When a non-defective Si–O bond near the interface of amorphous SiO2 on the β-Ga2O3(-201) surface (1.7 Å into the amorphous SiO2 from interface 1, total charge 0, reaction: Si-O + HF → Si-F + H-O) is calculated with RPBE (remark: one path at one site in one model; the bonds that change differ from those named; an end point may not be fully relaxed; not checked against measurements), the ΔE_FS vs. neutral site + HF(g) is -0.22 eV.

We ran r2SCAN+rVV10 on the oxygen vacancy near the interface between a HfO2/SiO2 stack and Si0.75Ge0.25(001) strained to the silicon lattice (0.7 Å into the amorphous SiO2 from interface 1, the upper (001) face of Si0.75Ge0.25 against SiO2, total charge 0, reaction: Si-Si + HF → Si-F + H-Si) (remark: one path at one site in one model; the products have a lower arrangement; not checked against measurements) and found that its ΔE_FS vs. neutral site + HF(g) is -2.09 eV.